First-principles data

Task: estimate the PBE+D3(BJ) result for Cl substituting for S (next to 3 Ta) in NbTaS2Se2 in P3m1 (1 in 8).
Answer: a 3.361 angstrom, cell parameter along the c axis 12.37 angstrom, average of the 3 shortest interatomic distances from the doping site 2.585 angstrom and per-atom volume change ΔV/V0 0.573 %

Task: estimate the PBE+D3(BJ) result for a Br atom occupying a S lattice site (BrS) in 2H-WS₂ in P6₃/mmc (+2.4% biaxial strain in the (0001) plane, 1/16 doping).
Answer: a 3.229 angstrom, cell parameter along the c axis 12.14 angstrom, average of the 3 shortest interatomic distances from the doping site 2.653 angstrom and per-atom volume change ΔV/V0 0.729 %